crystal, symmetry, system, functional, remark, result
stannite-type copper manganese tin sulfide, -, "+1.5% (001) biaxial strain, out-of-plane dimension fixed", PBEsol, doubtful, E(ε) − E(0) 4.345 meV per atom
BaZnCO3F2, P63/m, -1.5% biaxial strain in the (10-10) plane, PBEsol, -, E(ε) − E(0) 2.323 meV per atom; average in-plane stress (tensile positive) -1.739 GPa
α-silicon nitride, -, "(0001) biaxial strain, ε = +1.2%", PBE, -, E(ε) − E(0) 4.358 meV per atom; average in-plane stress (tensile positive) 5.534 GPa
Na₂PdC₂ (sodium palladium carbide), P3̄m1, "(0001) biaxial strain, ε = +2.4%", PBEsol, -, E(ε) − E(0) 3.837 meV per atom; average in-plane stress (tensile positive) 1.418 GPa
Hf-Au compound Hf₂Au, I4/mmm, "(001) biaxial strain, ε = +1.5%", PET-OMat-S (machine-learned potential), -, E(ε) − E(0) 3.513 meV per atom; average in-plane stress (tensile positive) 1.736 GPa
scandium aluminate, C2/m, "(001) biaxial strain, ε = -1.5%", rigid-ion Morse (force field), -, E(ε) − E(0) 5.586 meV per atom; average in-plane stress (tensile positive) -5.899 GPa
Ta₂W₂MoN₅ (tantalum tungsten molybdenum nitride), P3m1, "+2.4% (0001) biaxial strain, out-of-plane dimension fixed", PBEsol, doubtful, E(ε) − E(0) 29.32 meV per atom
ZrTiN₂ (zirconium titanium nitride), P4/mmm, uniaxially strained by -1.5% along [001], PET-MAD-S 1.6 (machine-learned potential), -, E(ε) − E(0) 4.209 meV per atom; axial stress under uniaxial loading (tensile positive) -8.147 GPa
zirconium silicon telluride, P4/nmm, uniaxially strained by -3% along [110], r²SCAN+rVV10, doubtful: it relaxed to a cell whose proportions differ from the given one's by over 8%, E(ε) − E(0) 11.28 meV per atom; axial stress under uniaxial loading (tensile positive) -5.580 GPa
SnSi3Ge4, P-43m, +1% biaxial strain in the (001) plane, GFN1-xTB (tight binding), -, E(ε) − E(0) 1.518 meV per atom; average in-plane stress (tensile positive) 1.005 GPa
fluorite-type platinum dialuminide, -, "(001) biaxial strain, ε = -1%", PET-OMAD-S (machine-learned potential), -, E(ε) − E(0) 1.702 meV per atom; average in-plane stress (tensile positive) -1.588 GPa
HfTi3O8, Cm, "-2.25% biaxial strain in the (001) plane, other dimensions held", PET-OMAD-S (machine-learned potential), -, E(ε) − E(0) 16.75 meV per atom; average in-plane stress (tensile positive) -8.860 GPa
Y3GaO6, Cmc21, +1% uniaxial strain along [001], MACE-MPA-0+D3(BJ) (machine-learned potential), -, E(ε) − E(0) 1.002 meV per atom; axial stress under uniaxial loading (tensile positive) 2.387 GPa
L12 GaFe₃, -, uniaxially strained by -1.6% along [001], PET-OMat-S (machine-learned potential), -, E(ε) − E(0) 0.436 meV per atom; axial stress under uniaxial loading (tensile positive) -0.748 GPa
heazlewoodite (trinickel disulfide), -, uniaxially strained by -1.6% along [112̄0], PET-OMAD-S (machine-learned potential), -, E(ε) − E(0) 1.589 meV per atom; axial stress under uniaxial loading (tensile positive) -2.495 GPa
W-Mo-Cu-Al compound WMoCuAl₅, P4/mmm, "(110) biaxial strain, ε = -1.5%", PBE, -, E(ε) − E(0) 8.301 meV per atom; average in-plane stress (tensile positive) -6.099 GPa
Ti-Mo-Fe compound TiMo₃Fe₈, P3m1, "-1.5% [0001] uniaxial strain, lateral dimensions fixed", PET-OMat-S (machine-learned potential), -, E(ε) − E(0) 2.395 meV per atom; axial stress under uniaxial loading (tensile positive) -4.268 GPa
Ti₃TaNb₂C₆ (titanium tantalum niobium carbide), P2/m, applied [100]–[001] shear of +4.5%, PET-OMat-S (machine-learned potential), -, E(ε) − E(0) 13.02 meV per atom; shear stress component 8.533 GPa
SnGe₂Si₅, P3m1, "(0001) biaxial strain, ε = -0.8%", PET-OMat-S (machine-learned potential), -, E(ε) − E(0) 1.437 meV per atom; average in-plane stress (tensile positive) -1.277 GPa
monoclinic hafnia, -, "(010) biaxial strain, ε = -0.5%", PBEsol, -, E(ε) − E(0) 0.574 meV per atom; average in-plane stress (tensile positive) -1.246 GPa
TaTi₂C₃ (tantalum titanium carbide), Immm, applied [001]–[100] shear of +4.5%, MACE-MPA-0 (machine-learned potential), -, E(ε) − E(0) 16.91 meV per atom; shear stress component 11.52 GPa
Ta₂AsP, Imm2, uniaxially strained by -0.5% along [010], MACE-MPA-0 (machine-learned potential), -, E(ε) − E(0) 0.353 meV per atom; axial stress under uniaxial loading (tensile positive) -1.371 GPa
Si2GeO6, C222, "+2% uniaxial strain along [100], other dimensions held", rigid-ion Morse (force field), -, E(ε) − E(0) 3.439 meV per atom; axial stress under uniaxial loading (tensile positive) 3.672 GPa
antifluorite magnesium stannide, -, applied [001]–[110] shear of +3%, PET-OMAD-S (machine-learned potential), -, E(ε) − E(0) 1.794 meV per atom; shear stress component 0.746 GPa
Co-Ni-In compound Co₂NiIn, I4/mmm, "(001) biaxial strain, ε = +2.4%", PET-OMat-S (machine-learned potential), -, E(ε) − E(0) 6.526 meV per atom; average in-plane stress (tensile positive) 3.016 GPa
Pd-Ag compound PdAg₃, I4/mmm, uniaxially strained by -1.5% along [001], PET-OMat-S (machine-learned potential), -, E(ε) − E(0) 0.493 meV per atom; axial stress under uniaxial loading (tensile positive) -0.581 GPa
In2GaAlO6, R3, -1.5% biaxial strain in the (0001) plane, SevenNet-0 (machine-learned potential), -, E(ε) − E(0) 5.791 meV per atom; average in-plane stress (tensile positive) -5.646 GPa
InGa2Al3P6, Pm, +1% biaxial strain in the (010) plane, GFN1-xTB (tight binding), -, E(ε) − E(0) 1.775 meV per atom; average in-plane stress (tensile positive) 1.287 GPa
Mg-Ru compound Mg₃Ru₂, P4₁32, "+1% (001) biaxial strain, out-of-plane dimension fixed", PET-OMAD-S (machine-learned potential), -, E(ε) − E(0) 2.560 meV per atom; average in-plane stress (tensile positive) 2.483 GPa
PZT 50/50, I4mm, "-2.4% (001) biaxial strain, out-of-plane dimension fixed", PBE, -, E(ε) − E(0) 17.80 meV per atom; average in-plane stress (tensile positive) -9.148 GPa
Ge₂SeTe, Pmn2₁, applied [001]–[010] shear of +3.38%, LDA, -, E(ε) − E(0) 1.471 meV per atom; shear stress component 0.580 GPa; directional harmonic mean hole mass ⟨1/m_h*⟩⁻¹ 0.251 m0
smithsonite (zinc carbonate), R3̄c, "(0001) biaxial strain, ε = +1.6%", MACE-MPA-0 (machine-learned potential), -, E(ε) − E(0) 3.910 meV per atom; average in-plane stress (tensile positive) 3.912 GPa